(10-11)-oriented Co2FeNi2 surface (R-3m), 8.5 Å thick film
functional: r²SCAN
vacuum work function: 4.60 eV

Ni4Si (I4/m), (110) surface, 11.5 Å film
functional: PBEsol
vacuum work function: 4.64 eV

(11-20)-oriented Cu2P2U surface (P-3m1), 5.8 Å thick film
functional: LDA
vacuum work function: 3.95 eV

Ag3Ga2, (0001) slab, thickness of about 11 Å, with substitution of the outermost Ga by In
functional: HSE06
vacuum work function: 3.85 eV

Hf3Se8Ta (P2/m), 2D sheet, 1L nanosheet
functional: MS-B86bl
vacuum work function: 4.92 eV

IrPt (P4/nmm), (100) surface, 6.8 Å film
functional: PBEsol
vacuum work function: 5.14 eV

SnTi5, (100) slab, thickness of about 8 Å, with substitution of the outermost Ti by Hf
functional: HSE06
vacuum work function: 4.18 eV

(001)-oriented Ru6Ta5Zr surface (P2/m), 6.8 Å thick film
functional: r²SCAN+SOC
vacuum work function: 4.71 eV